Calculated properties

tetragonal CuAgHgSnTe4 (I-4) by SevenNet-0 (machine-learned potential) (remark: without LO-TO splitting) → highest-frequency Γ mode without LO–TO splitting 157 cm⁻¹
rhombohedral BaCaSeTe (R3m) by PET-MAD-S 1.6 (machine-learned potential) (remark: without LO-TO splitting) → highest-frequency Γ mode without LO–TO splitting 199 cm⁻¹
urea phase IV (CH4N2O), under 0.5 GPa by r²SCAN+D3(BJ) (remark: without LO-TO splitting) → highest-frequency Γ mode without LO–TO splitting 3596 cm⁻¹
monoclinic Sc3Zn2Si4 (C2/m) by SevenNet-l3i5 (machine-learned potential) (remark: without LO-TO splitting) → highest-frequency Γ mode without LO–TO splitting 354 cm⁻¹
TaCdCu (P4/nmm) by PET-OMat-S (machine-learned potential) (remark: without LO-TO splitting) → highest-frequency Γ mode without LO–TO splitting 190 cm⁻¹
hexagonal Au2Sb3 (P63/mmc) by PET-OMat-S (machine-learned potential) (remark: without LO-TO splitting) → highest-frequency Γ mode without LO–TO splitting 122 cm⁻¹
orthorhombic LuCo2In (Pmma) by PET-OMat-S (machine-learned potential) (remark: without LO-TO splitting) → highest-frequency Γ mode without LO–TO splitting 242 cm⁻¹
orthorhombic Hf2CoAl3 (Cmmm) by MACE-MPA-0 (machine-learned potential) (remark: without LO-TO splitting) → highest-frequency Γ mode without LO–TO splitting 328 cm⁻¹
CdCuZn2O4 (P2/m) by MACE-MPA-0 (machine-learned potential) (remark: without LO-TO splitting) → highest-frequency Γ mode without LO–TO splitting 475 cm⁻¹
Sr3PbO4 (Pm-3m) by PBEsol (remark: without LO-TO splitting) → highest-frequency Γ mode without LO–TO splitting 280 cm⁻¹
tetragonal Pd2CoNiGe2 (P-4m2) by MACE-MPA-0 (machine-learned potential) (remark: without LO-TO splitting) → highest-frequency Γ mode without LO–TO splitting 277 cm⁻¹
monoclinic LiAg2VS3Se (Cm) by PET-OMAD-S (machine-learned potential) (remark: without LO-TO splitting) → highest-frequency Γ mode without LO–TO splitting 447 cm⁻¹
PtN2O2 (R-3m) by vdW-DF-cx (remark: without LO-TO splitting) → highest-frequency Γ mode without LO–TO splitting 2290 cm⁻¹
tetragonal MgMnRu4Ga2 (P4/mmm) by PBEsol (remark: without LO-TO splitting) → highest-frequency Γ mode without LO–TO splitting 349 cm⁻¹
BaZnGe2O6 (R-3) by MACE-MPA-0 (machine-learned potential) (remark: without LO-TO splitting) → highest-frequency Γ mode without LO–TO splitting 596 cm⁻¹
hexagonal SrPdAl (P-62m) by PET-OMat-S (machine-learned potential) (remark: without LO-TO splitting) → highest-frequency Γ mode without LO–TO splitting 259 cm⁻¹
tetragonal Mn3Pt4In (I4/mmm) by MACE-MPA-0 (machine-learned potential) (remark: not the ground state; without LO-TO splitting) → highest-frequency Γ mode without LO–TO splitting 239 cm⁻¹
trigonal InGa2Al3P6 (P3m1) by GFN1-xTB (tight binding) (remark: without LO-TO splitting) → highest-frequency Γ mode without LO–TO splitting 399 cm⁻¹
La3NiN3 (P4/mmm) by MACE-MPA-0 (machine-learned potential) (remark: without LO-TO splitting) → highest-frequency Γ mode without LO–TO splitting 495 cm⁻¹
tetragonal Zr8Nb (I4/mmm) by MACE-MPA-0 (machine-learned potential) (remark: without LO-TO splitting) → highest-frequency Γ mode without LO–TO splitting 130 cm⁻¹
tetragonal Ba2Au4Zn3Ga (P-4m2) by MACE-MPA-0 (machine-learned potential) (remark: without LO-TO splitting) → highest-frequency Γ mode without LO–TO splitting 143 cm⁻¹
monoclinic W2ZrS5Te (Cm) by PET-MAD-S 1.6+D3(BJ) (machine-learned potential) (remark: without LO-TO splitting) → highest-frequency Γ mode without LO–TO splitting 409 cm⁻¹
monoclinic RuCo2Pt5Ni2 (P2/m) by r²SCAN (remark: doubtful; without LO-TO splitting) → highest-frequency Γ mode without LO–TO splitting 239 cm⁻¹
half-Heusler YNiBi (F-43m), +2% biaxial strain parallel to (001) by WC (remark: without LO-TO splitting) → highest-frequency Γ mode without LO–TO splitting 181 cm⁻¹